1. low-density amorphous structure of InGaZnO₄ at 5.53 grams per cubic centimetre, In atom (bonded to 6 O; 3.66 Å from the defect) at an O vacancy holding one H (charge +1; as H on metal; the missing O was bonded to 2 In and 1 Zn; nearest metals In at 1.9 Å, In at 2.0 Å, In at 3.2 Å, Zn at 3.4 Å and In at 3.4 Å): LAK on r2SCAN geometries (remark: such values missed their lab check, which had only other elements; a learned potential made the glass; includes a lasting rearrangement of the glass) C_Q(¹¹⁵In) -309 MHz
2. (101)-oriented α-cristobalite SiO₂ with a single-silanol surface concentration of 4.9 × 10¹⁴ cm⁻², Zr atom (in C8H26N4Zr; bonded to 4 N, and to 2 O of the surface) of reacted Zr(NMe2)4 (turned into C8H26N4Zr (with H2 from the slab, on O)), at a coverage of 0.61/nm²: r2SCAN+rVV10 (remark: other products may be lower) distance from Zr to its nearest bonded N neighbour 2.04 Å, max. Zr-N bond distance 2.45 Å, length of the shortest bond from zirconium to surface oxygen 2.03 Å, maximum Zr–O bond distance to the substrate 2.56 Å, vertical offset Δz from the highest non-H atom of the pre-adsorption surface 1.5 Å
3. bare amorphous HfO2, reaction MoCl5 → MoCl4* + Cl* at a full inhibitor layer of aniline (bound by aniline → C6H6N* + H*; 1.7 per nm²), less one molecule per cell,, 1.19 nm² cell, gas at 10 Pa: transition-state theory on rev-vdW-DF2//r2SCAN+rVV10 (remark: not checked against measurements; its electronic state is in doubt; one patch of a glass that a learned potential made; the reference layer relaxed to a lower form; with estimated vibrations) log10 of the surface reaction rate constant relative to the adsorbed state, k in s⁻¹, T = 400 °C 9.3
4. TiSi₂(001) (Strukturbericht C54, clean surface), surface Ti atom (bonded to 6 Si, and to N of the adsorbate; 0.1 Å below the adsorbate-free surface's top heavy atom) beside adsorbed atomic N, at a coverage of 0.64/nm²: r2SCAN ΔSCF on r2SCAN+rVV10 geometries (remark: its lab check passed, but had no case like this; the thin slab distorts; the surface is metastable, as it has a lower form; its calibration, in a metal, may not carry over) Ti 2p3/2 XPS peak position on a Fermi-referenced binding-energy scale calibrated with one measured line 453.88 eV
5. clean Ru(0001), C atom (bonded to 2 H, C and Al, and to Ru of the surface; one of 2 alike) of intact adsorbed AlEt3, at a coverage of 0.99/nm²: PBEsol ΔSCF on r2SCAN+rVV10 geometries (remark: its lab check passed, but had no case like this; partly dissociated, with a bond stretched by over 18%) C 1s XPS peak position on a Fermi-referenced binding-energy scale calibrated with one measured line 284.09 eV
6. diamond cubic Si (Fd3̄m, cubic), C at an interstitial site, defect charge of 0: r²SCAN (remark: such values missed their lab check; one k-point can split like atoms by about 0.3 eV; the frozen core may make Si's shifts 10 to 20% too large) initial-state Si 2p core-level binding-energy shift relative to the perfect crystal, averaged over 2 atoms 4.0 Å from the defect center 0.13 eV
7. 4H-SiC(0001), with one H on each top Si atom, after adsorbing 4.1 H per nm², 0.98 nm² surface cell: r2SCAN+rVV10 (remark: a rebuilt layer, which a real surface needn't reach; on the hexagonally stacked one of this polytype's two terraces) mean net atomic charge (Bader) of added H with 1 C neighbors 0.02 e, ⟨d(H–C)⟩ for added H bonded to 1 C 1.089 Å
8. sinoite (Si₂N₂O), B substituting for Si, most stable geometry for each charge state: HSE (remark: not checked against measurements) lowest principal value of the force dipole tensor at defect charge q = -1, Fermi level at the top of the valence band (positive when it dilates the crystal) -7.1 eV, intermediate principal value of the force dipole tensor (elastic dipole, positive for dilation of the crystal) in the -1 charge state, E_F at the valence band top -6.1 eV, elastic dipole tensor, max. principal value (q = -1, E_F at VBM, > 0 for expansion) -5.4 eV